GGA-PBEsol gives Co3NiSi8 (C2/m) (biaxial ε∥ = +0.5%, (001) plane) a density of electronic states g(E) within roughly 0.4 eV on either side of the Fermi level of 0.267 states/eV per atom, an elastic strain energy of 0.558 meV/atom and a mean in-plane stress σ∥ (positive = tensile) of 1.405 GPa.
GGA-PBEsol predicts that AgNi2Sn (Fm-3m) has an enthalpy of formation of -0.10 eV/atom.
GGA-PBE gives Rb2V2Zn5Sb2 (Cmcm) a calculated gap between occupied and unoccupied bands at the sampled k-points (may overestimate the band gap, reported as 0 below 0.1 eV) of 0.00 eV.
GGA-PBEsol gives CoZnO2 (P3m1) (biaxial ε∥ = -3%, (0001) plane) (remark: not the ground state) a ⟨vF⟩ of 1.111 10⁵ m/s, an electron spin polarization in an energy window around EF of -81.42 % and a maximum site-projected spin moment of 2.309 μ_B.
GGA-PBEsol gives AlGaN2 (R3m) a volume of 10.9 A^3/atom.
GW (G0W0 from LDA) predicts that wurtzite AlN (P63mc) (-2% biaxial strain in the (0001) plane) has a calculated minimum direct band gap of 6.052 eV. Experimentally, unstrained AlN (2H, P63mc) has a band gap of 6.2 eV (direct).
MACE-MPA-0+D3(BJ) (machine-learned potential) gives Ga2PAs (P3m1) (+2.4% (0001) biaxial strain, out-of-plane dimension fixed) an elastic strain energy of 14.35 meV/atom and a mean in-plane stress σ∥ (positive = tensile) of 4.201 GPa.
GGA-PBEsol predicts that MnFe2Ga (I4/mmm) (biaxial ε∥ = +1.5%, (001) plane) has an a of 3.969 Å, a c-axis lattice parameter of 5.690 Å, a density ρ of 8.760 g/cm^3, an average distance from each atom to its closest neighbor of 2.442 Å, a shortest Fe nearest-neighbour distance of 2.442 Å and a maximum distance from Fe to its first-shell neighbors of 2.442 Å.